Calculated properties

* reaction of [Ni(H$_2$O)$_6$]²⁺ with HO$_2$⁻ in water to give [Ni(HO$_2$)(H$_2$O)$_5$]⁺ and H$_2$O, ligand, in any protonation state: peroxide: PBE0-D3(BJ)/SMD//B3LYP-D4 with no outer waters (remark: the same calculation in ωB97M-V/SMD missed its lab check; the method's mean absolute error on like measurements is 8.8 log units) log10 K$_{assoc}$ at T = 25 °C 11.5
* a free-standing (110) film of 8 cation layers cut from monoclinic (P21/c) ZrO2, with 3 × (O replaced by NH) on each face per 39 Å² cell: one-shot HSE06 on r2SCAN+rVV10 orbitals and geometries (remark: this method missed its lab check; sensitive to the arrangement of H; the k-mesh can miss a band edge) ionization energy (IE) from the bulk VBM to the mean vacuum level of the two faces 6.16 eV
* amorphous Ta2O5, one Ar atom, at one cell's bottleneck, centred 1.24 Å from the nearest atom of the undisturbed glass, closest contact Ar to O 2.64 Å, at the transition state: r2SCAN+rVV10 (remark: a learned potential made the glass; bonds of the glass change; one of the path's saddles is unconfirmed, so the barrier may be too low) QTAIM charge of Ar 0.00 e, greatest distance moved by any atom of the glass 1.62 Å, glass deformation energy E$_{def}$ 3.08 eV
* dissociative ionization of gas-phase AlH(NH$_3$) by electron impact to give Al(NH$_3$)⁺ + H + 2e⁻: ωB97M-V//ωB97X-D3(BJ) (remark: not checked against measurements) thermodynamic threshold (T = 0 K) 7.86 eV
* rearranged form of amorphous SiO2 with free OH, after adsorbing 0.7 HCl per nm², removal of one surface atom as H2O(g), 1.45 nm² cell: RPBE//r2SCAN+rVV10 (remark: not checked against measurements; a rebuilt layer, which a real surface needn't reach; an upper bound; one patch of a glass that a learned potential made) removal energy of the most easily removed site found, with surface species providing any ligands 3.78 eV
* reaction Al(acac)* → Al* + acac* on Al/Ni-terminated NiAl(110), acac: acetylacetonate: harmonic transition-state theory on RPBE//rev-vdW-DF2 log₁₀ of the forward rate constant k$_f$ (s⁻¹) at 200 °C -9.6, log₁₀ of the forward rate constant k$_f$ (s⁻¹) at 300 °C -5.6, log₁₀ of the forward rate constant k$_f$ (s⁻¹) at 400 °C -2.8, 300 °C reverse rate constant per site at unit coverages, log10(k/s⁻¹) 10.0
* 4H-SiC (P63mc), As on C's site, 4H polytype, hexagonal (h) C site, charge +1, no free-carrier scattering, 1e20 defects/cm³: PBEsol (partly with r2SCAN force constants) + T-matrix and Boltzmann transport (remark: the same calculation in r2SCAN missed its lab check on dopants that give free carriers; the defect's scattering is probably a little low) average inverse relaxation time for phonon-defect scattering at 2 THz (force-constant change ΔK only) 0.057 ns⁻¹, average inverse relaxation time for phonon-defect scattering at 3 THz (force-constant change ΔK only) 0.31 ns⁻¹, average inverse relaxation time for phonon-defect scattering at 4 THz (force-constant change ΔK only) 1.1 ns⁻¹, average inverse relaxation time for phonon-defect scattering at 6 THz (force-constant change ΔK only) 9.8 ns⁻¹, average inverse relaxation time for phonon-defect scattering at 8 THz (force-constant change ΔK only) 110 ns⁻¹, average inverse relaxation time for phonon-defect scattering at 12 THz (force-constant change ΔK only) 52 ns⁻¹
* anatase-phase TiO$_2$(101) slab, bare at the start, after O → 2 F replacement at 5.2 O sites per nm², reaction O(surface) + F2(g) → 2 F(surface) + 1/2 O2(g), 1.16 nm² cell: RPBE//r2SCAN+rVV10 (remark: not checked against measurements) mean ΔE$_{rxn}$ from zero up to this coverage -4.08 eV